Calculated properties

C6H12N2Te4 (P-1) by HSE06+D3 -> ρ 3.208 g cm⁻³, mean NN distance 1.263 angstrom, cell length a 5.479 angstrom, cell length b 6.383 angstrom, c-axis length 9.808 angstrom, mean distance between the Te site and its first-shell neighbors 2.103 angstrom
Ta-Nb compound Ta2Nb7 (C2/m) by r2SCAN -> ρ 10.36 g cm⁻³, mean NN distance 2.830 angstrom, cell angle beta (conventional cell) 111.3 degrees, shortest Nb–neighbor distance in the first coordination shell 2.817 angstrom, maximum first-shell bond length around niobium 3.356 angstrom
CrPt2 (Cm) by PBEsol (remark: doubtful) -> ρ 17.23 g cm⁻³, mean NN distance 2.614 angstrom, cell length a 10.01 angstrom, cell length b 2.767 angstrom, c-axis length 6.383 angstrom, cell angle beta (conventional cell) 105.4 degrees
LiAg2PSe4 (I-4) by r2SCAN -> ρ 4.897 g cm⁻³, mean NN distance 2.372 angstrom, cell length a 5.913 angstrom, c-axis length 11.05 angstrom, average distance from the P site to its 4 nearest neighbors 2.226 angstrom
HfZr2Pt4Ge2Si2 (Immm) by r2SCAN -> ρ 12.21 g cm⁻³, mean NN distance 2.578 angstrom, cell length a 4.038 angstrom, cell length b 6.806 angstrom, c-axis length 13.29 angstrom, average distance from the Pt site to its 10 nearest neighbors 2.731 angstrom
LiNi5 (R32) by r2SCAN -> ρ 7.889 g cm⁻³, mean NN distance 2.435 angstrom, cell length a 4.274 angstrom, c-axis length 11.99 angstrom, minimum nearest-neighbour distance for Ni 2.430 angstrom
A15 Zr3Sn by PBEsol -> ρ 7.559 g cm⁻³, mean NN distance 2.865 angstrom, cell length a 5.565 angstrom, average distance from the Zr site to its 14 nearest neighbors 3.234 angstrom [observed: a = 5.634 Å (beta-W type, Guinier X-ray diffraction)]
iron sulfide FeS (P63/mmc) by r2SCAN (remark: doubtful: a missing or small moment may come from starting with too little spin, or none) -> ρ 5.972 g cm⁻³, mean NN distance 2.306 angstrom, cell length a 3.333 angstrom, c-axis length 5.081 angstrom, average distance from the Fe site to its 6 nearest neighbors 2.306 angstrom [observed: FeS (α, hexagonal, P-62c): density = 4.74 g/cm³ (298 K)]